Computed values

According to r2SCAN, N on C's site with added H near the interface of SiO2 on 4H-SiC(11-20) (distance 2.4 Å from interface 1 into 4H-SiC) (remark: one site in one model; the passivant doesn't stay bonded at the defect; not checked against measurements) has a binding energy (positive if bound) relative to interstitial H 6.8 Å into the 4H-SiC (Fermi level at the VBM of 4H-SiC) of 0.69 eV, a binding energy (positive if bound) relative to interstitial H 6.8 Å into the 4H-SiC (Fermi level at mid-gap of 4H-SiC) of 3.04 eV and a binding energy (positive if bound) relative to interstitial H 6.8 Å into the 4H-SiC (Fermi level at the CBM of 4H-SiC) of 0.94 eV.